1. CdPb₂As₂ (space group Cmc2₁), strained +4.5% in shear between [100] and [001]: GGA-PBE hole effective mass m_h* harmonically averaged over directions 0.195 mₑ, E_strained − E_unstrained 2.078 meV per atom, tangential stress 0.515 GPa
2. 4H-SiC: GLLB-SC hole effective mass m_h* harmonically averaged over directions 0.635 mₑ [expt.: hole mass = 1 m_e (4H, density-of-states)]
3. In2Ga3AlN6 (space group Pm): mBJ (remark: doubtful) hole effective mass m_h* harmonically averaged over directions 0.576 mₑ
4. TiZrBa₂O₆ (space group Amm2), +1.5% biaxial strain parallel to (001): GGA-PBEsol (remark: doubtful) hole effective mass m_h* harmonically averaged over directions 1.278 mₑ
5. Ta₃LaO₉ (space group C2/m), +2% axial strain in the [010] direction: r²SCAN (remark: doubtful) hole effective mass m_h* harmonically averaged over directions 1.655 mₑ
6. TiSi₂O₆ (space group C2): GGA-PBEsol hole effective mass m_h* harmonically averaged over directions 2.721 mₑ
7. TiSiO4 (space group Pmma), +1.5% biaxial strain in the (001) plane: vdW-DF-cx (remark: doubtful) hole effective mass m_h* harmonically averaged over directions 1.311 mₑ
8. CdS (space group P6₃mc): WC hole effective mass m_h* harmonically averaged over directions 0.283 mₑ [expt.: CdS (wurtzite, zincblende): hole mass = 0.8 m_e (300 K)]
9. InScSiGeO₇ (space group P1), (001)-plane biaxial strain: +2.4%, cell clamped out of plane: GGA-PBEsol hole effective mass m_h* harmonically averaged over directions 2.145 mₑ, ⟨σ_∥⟩ (tension positive) 7.068 GPa
10. Al4N3P (space group P-6m2): PBEsol+D3(BJ) (remark: doubtful: it relaxed to a cell whose proportions differ from the given one's by over 8%) hole effective mass m_h* harmonically averaged over directions 1.348 mₑ
11. HfZr2SiO8 (space group I-4), at 15 GPa: WC hole effective mass m_h* harmonically averaged over directions 1.957 mₑ
12. MoW₂O₉ (space group P3̄m1), +0.8% axial strain in the [0001] direction: GGA-PBE (remark: doubtful: the gap is so narrow that the bands may be inverted) hole effective mass m_h* harmonically averaged over directions 1.687 mₑ